First-principles data

ordered Sc0.5In0.25Al0.25N in C2/m was studied in r²SCAN (remark: doubtful), where its average electron effective mass equals 0.63 m_e.
KHTe in P21/m was studied in GGA-PBEsol (remark: doubtful), where its average electron effective mass equals 0.64 m_e.
Within r²SCAN, Ca2OS in R-3m is found to have an average electron effective mass of 0.49 m_e.
Rb2Na2TiTe4 in C222 was studied in r²SCAN (remark: doubtful), where its average electron effective mass equals 3.93 m_e.
ordered PbCdS1.5Te0.5 in Cm was studied in SCAN, where its average electron effective mass equals 0.26 m_e.
Within HSE, YGe2TaO8 in I-4m2 is found to have an average electron effective mass of 1.67 m_e.
Sc2YN3 in P21/m was studied in r²SCAN (remark: doubtful), where its average electron effective mass equals 0.23 m_e.
MnGaP2O8 in C2 was studied in BEEF-vdW (remark: doubtful), where its average electron effective mass equals 6.61 m_e.